At the GGA-PBEsol level, a slab model of the (001) surface of AgMg2 (about 10 Å thick, with Li for the outermost Mg) shows a work function of 2.72 eV.

At the r2SCAN meta-GGA level, a Sn-on-Ga substitution (Sn_Ga) in gallium arsenide (P-3m1) (1 in 18) shows a density of states within about 0.4 eV of the Fermi level of 0.431 states/eV per atom.

According to GGA-PBEsol, a neutral missing Ga atom (v_Ga) (site 2 of 5) in AlGa5As6 (P3m1) (36-atom cell) has a mean outward shift of the defect site's first shell of neighbours of -0.307 Å and a largest shift of a host atom of 0.371 Å.

At the GGA-PBE level, a (100)-oriented ZnMgO2 surface (Pmn2_1) (8.3 Å film) shows an electron affinity of 3.59 eV.

According to SevenNet-0 (machine-learned potential), AlScY2N4 (R-3m) has a shear modulus (Hill average) of 84.21 GPa, a Young's modulus (Hill average) of 220.6 GPa, an elastic constant C11 of 296.4 GPa, an elastic constant C12 of 155.4 GPa, an elastic constant C13 of 126.8 GPa and an elastic constant C33 of 331.3 GPa.

According to GGA-PBEsol, the (100) surface of Si2CGe (Pmn21) (8.5 Å film) has a mean distance to the nearest neighbour of 1.992 Å, a distance between the film's outermost nuclei of 8.096 Å and a shortest distance between two atoms of 1.801 Å.

According to r2SCAN meta-GGA, Sn2Ge5C (Pm) has a density of states within about 0.4 eV of the Fermi level of 0.216 states/eV per atom.

According to GGA-PBE, Sb at a substitutional site (Sb_In) in fcc indium (1 in 27) has a lattice constant a of 4.787 Å, a mean distance from the doped site to its 12 nearest neighbours of 3.372 Å and a change in volume per atom of 0.303 %.

According to revPBE+D3(BJ), the (10-10) surface of wurtzite GaN (P63mc) (11.0 Å film) has an ionization potential of 5.41 eV. Experiment gives GaN (P63mc) an ionisation energy of 7.5 eV (p-type; sum of electron affinity and band gap).

At the WC level, half-Heusler titanium cobalt antimonide (F-43m) shows a calculated band gap of 1.09 eV.

According to DFT-LDA, TiZrS4 (P-3m1) has a calculated gap between filled and empty levels of 0.000 eV.

At the GGA-PBE level, neutral P on the N site (P_N) in Ga2NP (P3m1) (under -4.5% of biaxial strain in the (0001) plane, 36-atom cell) (remark: doubtful: the average over energy may be far from the value at the Fermi level itself, and can even change the other way) shows a density of states within about 0.4 eV of the Fermi level of 0.094 states/eV per atom.

According to rev-vdW-DF2, TlGeF3 (P2_1/m) (remark: doubtful) has an electron effective mass of 0.91 m_e.

According to GGA-PBEsol, a (001)-oriented CrMoSi2 surface (P2_1) (9.4 Å film) (remark: doubtful) has a density of states within about 0.2 eV of the Fermi level of 0.786 states/eV per atom and a largest spin moment on one atom of 1.469 μB.

According to r2SCAN meta-GGA, a neutral missing P atom (v_P) in chalcopyrite magnesium silicon phosphide (32-atom cell, from the pure elements) (remark: doubtful: it includes the strain energy of another functional's geometry) has a formation energy of 3.41 eV.

According to PBE+D3, a (111)-oriented vacancy-ordered double perovskite cesium tin(IV) iodide surface (7.0 Å film) has an ionization potential of 5.78 eV. Measurements on Cs2SnI6 (Fm-3m) find an ionisation energy of 5.92 eV (approximate value, X-ray photoelectron spectroscopy).

According to GGA-PBEsol, the (10-10) surface of Ag2In3 (P-3m1) (12.2 Å film) has a density of states within about 0.2 eV of the Fermi level of 0.473 states/eV per atom.

According to GGA-PBE, a (010)-oriented CuAgS2 surface (P2_1/c) (9.3 Å film) has a density of states within about 0.2 eV of the Fermi level of 0.664 states/eV per atom.

At the GGA-PBE level, a (100)-oriented TiSi2-type titanium digermanide surface (4.9 Å film) shows a calculated band gap of 0.00 eV. Measurements on bulk TiGe2 (Fddd) find a band gap of 0 eV (metallic, no gap).

According to GGA-PBE, CuRbTe (P4/nmm) has a lattice constant a of 4.722 Å, a lattice constant c of 8.135 Å, a density of 5.064 g/cm³, a mean distance to the nearest neighbour of 3.028 Å and a shortest distance between two atoms of 2.757 Å.

According to GGA-PBEsol, an Al-on-Si substitution (Al_Si) (site 3 of 3) in Ge3Si3N8 (Pm) (1 in 6) (remark: doubtful: the moment doesn't fit the electron count, so bands are partly filled on this k-mesh) has a net spin moment of the cell of 0.750 μB and a largest spin moment on one atom of 0.072 μB.

At the GGA-PBEsol level, a P-on-O substitution (P_O) (next to 2 Si and 1 Ti) in TiGeSi2O8 (Immm) (1 in 24) shows a calculated gap between filled and empty levels of 0.000 eV.

At the GGA-PBE level, a (110)-oriented carbon surface (Fd-3m) (20.1 Å film, hydrogen-capped) shows an ionization potential of 2.96 eV.

At the r2SCAN meta-GGA level, a (110)-oriented B2 ruthenium aluminide surface (Pm-3m) (4.2 Å film) shows a surface energy of 2.60 J/m2.

According to GGA-PBE, a neutral missing Ti atom (v_Ti) (6-fold site) in BST50 (P4mm) (30-atom cell) (remark: doubtful: the moment doesn't fit the electron count, so bands are partly filled on this k-mesh) has a net spin moment of the cell of 3.875 μB and a largest spin moment on one atom of 0.440 μB.

At the GGA-PBEsol level, NaKRb2S6 (Cm) (remark: doubtful: the cell and its end members may not have kept one structure) shows an energy of mixing from RbKS3 and RbNaS3 in the Cmc21 structure of 8.861 meV/atom.

At the r2SCAN meta-GGA level, a N-on-O substitution (N_O) (next to 1 Hf and 2 Zr) in TiZr2HfO8 (Cmmm) (1 in 16) shows a net spin moment of the cell of 0.999 μB and a largest spin moment on one atom of 0.529 μB.

According to GGA-PBE, a (100)-oriented Cu2Pt surface (I4/mmm) (4.1 Å film) has a density of states within about 0.2 eV of the Fermi level of 0.706 states/eV per atom.

At the SCAN level, a (11-20)-oriented Mg2PBr surface (R3m) (12.7 Å film) shows an electron affinity of 3.95 eV.

According to rev-vdW-DF2, an Al-on-Ge substitution (Al_Ge) (next to 4 Ge) in Sn3Ge5 (R3) (1 in 20) has a density of states within about 0.4 eV of the Fermi level of 0.394 states/eV per atom.

At the GGA-PBE level, a neutral native Pt interstitial (Pt_i) in PtTe (R-3m) (28-atom cell) shows a density of states within about 0.4 eV of the Fermi level of 0.463 states/eV per atom.

According to HSE06 hybrid DFT, a (11-20)-oriented cesium oxide surface (R-3m) (6.4 Å film) has an electron affinity of 1.42 eV. When Cs2O (R-3m) is measured, the electron affinity is 0.6 eV (n-type).